crystal & space group & case & theory & remark & result \\
\hline
Ba2Mg2AsPO & Cmcm & - & DFT-HSE06 & - & energy of formation -1.53 eV per atom \\
ordered Mg0.25Cd0.75Te & Amm2, no. 38 & Cu_Cd (site 1 of 2), 1 of 12 replaced & DFT-r2SCAN & - & lattice constant a 4.557 Å; lattice constant b 9.198 Å; lattice constant c 13.04 Å; mean distance from the doped site to its 4 nearest neighbours 2.601 Å; change in volume per atom -2.090 % \\
MnCu2In & Fm-3m & (110) surface, 6.5 Å film & r2SCAN+rVV10 & doubtful & density of states within about 0.2 eV of the Fermi level 0.414 states/eV per atom \\
titanium(III) oxide & Pbcn, no. 60 & - & PBEsol+DMFT & doubtful: the cells may differ in a second way, such as a distortion that only some of them made, so their differences needn't come from the stated change & largest lasting moment of a d shell in the paramagnet 0.245 μB; mass enhancement of the quasiparticles 1.456 \\
Zr4AuGe & P4/mcc, no. 124 & (101) slab, 6.3-Å-thick slab & DFT-r2SCAN & - & work function 3.51 eV \\
La2Cu3MnGe4 & P-4m2, no. 115 & V_La^{×}, 30-atom supercell & DFT-HSE06 & - & density of states within about 0.4 eV of the Fermi level 0.317 states/eV per atom; spin polarisation near the Fermi level 10.38 %; net spin moment of the cell 11.98 μB; largest spin moment on one atom 4.184 μB \\
Zr2AuC & Cmcm & (100) surface, 6.5 Å film & DFT-r2SCAN & - & mean distance to the nearest neighbour 2.318 Å; distance between the film's outermost nuclei 5.029 Å; shortest distance between two atoms 2.135 Å \\
Ag3Cu2Al2 & R3m, no. 160 & (11-20) slab, 5.6-Å-thick slab & r2SCAN+SOC & doubtful & density of states within about 0.2 eV of the Fermi level 0.285 states/eV per atom \\
In2AlGa3As4Sb2 & P1 & - & DFT-HSE06 & - & calculated band gap 0.88 eV \\
V6Ga2C & I4/mmm, no. 139 & - & SevenNet-l3i5 (machine-learned potential) & doubtful: it relaxed to a cell whose proportions differ from the given one's by over 8%; without LO-TO splitting & top optical phonon 802 cm⁻¹ \\
Cs2PdH4 & I4/mmm, no. 139 & - & SevenNet-l3i5 (machine-learned potential) & - & volume 26.5 Å³ per atom \\
Zr8ZnO9 & P1, no. 1 & dopant pair: middle & DFT-PBEsol & - & density of states within about 0.4 eV of the Fermi level 0.281 states/eV per atom \\
Ba2FeNbO6 & Fm-3m & - & PBEsol+DMFT & not the ground state & largest lasting moment of a d shell in the paramagnet 4.702 μB; largest instantaneous moment of a d shell 4.730 μB \\
Ti6CN2 & P4_2/mnm, no. 136 & (001) slab, 13.7-Å-thick slab & DFT-PBEsol & - & surface energy 2.98 J/m² \\
Rh7Pt5 & C2/m, no. 12 & Au_Pt (next to 3 Pt and 9 Rh), 20% Au-doped & DFT-HSE06 & - & density of states within about 0.4 eV of the Fermi level 1.079 states/eV per atom \\
Ti3Cu4Si4 & Immm, no. 71 & - & DFT-r2SCAN & - & density 5.687 g/cm³; mean distance to the nearest neighbour 2.399 Å; lattice constant a 3.762 Å; lattice constant b 6.324 Å; lattice constant c 12.52 Å; mean distance from Ti to its 6 nearest neighbours 2.717 Å \\
InGaAl4Sb4As2 & Cm, no. 8 & - & GAM & doubtful: the gap is so narrow that the bands may be crossed or inverted & calculated band gap 0.03 eV \\
ordered Sn0.1875Ge0.8125 & Cm, no. 8 & Al_Sn (site 3 of 3), 1 of 6 replaced & DFT-HSE06 & doubtful: it includes the strain energy of another functional's geometry & substitution energy 0.09 eV \\
PdWP2 & P6_3/mmc, no. 194 & - & DFT-r2SCAN & - & lattice constant a 3.417 Å; lattice constant c 11.96 Å \\
GeSi5 & P2/c & (001) surface, 12.3 Å film, hydrogen-capped & HISS & - & calculated band gap 2.04 eV \\
Mg3PtAl3Ge2 & P-62m & - & MS-PBEl & doubtful & density of states within about 0.4 eV of the Fermi level 0.230 states/eV per atom \\
ordered Sc3In0.5Ga0.5 & P4/mmm, no. 123 & Nb_Sc (next to 4 In and 8 Sc), 1 of 24 replaced & optB88-vdW & doubtful: it includes the strain energy of another functional's geometry & substitution energy 0.57 eV \\
Sn2Se3Te & Pm & Al substituting for Sn (next to 5 Se and 1 Te), 1 in 8 & HSE06+D3(BJ) & - & calculated gap between filled and empty levels 0.000 eV \\
Ir3Zn & I4/mmm & Ag substituting for Zn, 1 in 8 & DFT-PBEsol & - & density of states within about 0.4 eV of the Fermi level 0.666 states/eV per atom \\
Sn3SiSe8 & C222 & - & MACE-MPA-0 (machine-learned potential) & - & highest zone-centre vibration of the computed cell 378.0 cm⁻¹ \\
Ca2Pt2In & C2/c & - & DFT-r2SCAN & - & density of states within about 0.4 eV of the Fermi level 0.350 states/eV per atom; shear modulus (Hill average) 31.89 GPa; Young's modulus (Hill average) 84.08 GPa; Poisson's ratio (Hill average) 0.318; longitudinal speed of sound in a polycrystal 3.732 km/s; transverse speed of sound in a polycrystal 1.927 km/s \\
CrCuAl & P4/nmm & (100) surface, 8.8 Å film & SevenNet-l3i5 (machine-learned potential) & - & surface energy 2.12 J/m² \\
BaHfAs2O8 & C2/m & - & DFT-HSE06 & - & calculated widest gap near the Fermi level 6.012 eV; calculated gap between filled and empty levels 6.012 eV \\
PbSnSe3 & C2, no. 5 & - & DFT-r2SCAN & - & density of states within about 0.4 eV of the Fermi level 0.225 states/eV per atom \\
ordered PbS0.2Te0.8 & R-3m, no. 166 & - & DFT-HSE06 & - & calculated band gap 1.02 eV \\
Ni4ZnAl & C2/m, no. 12 & (100) slab, 3.8-Å-thick slab & PET-OMat-S (machine-learned potential) & - & surface energy 2.18 J/m² \\
ordered In0.5Ga0.5BAs2 & P1, no. 1 & (010) slab, 9.2-Å-thick slab & DFT-HSE06 & - & mean distance to the nearest neighbour 2.185 Å; distance between the film's outermost nuclei 8.153 Å; shortest distance between two atoms 2.007 Å \\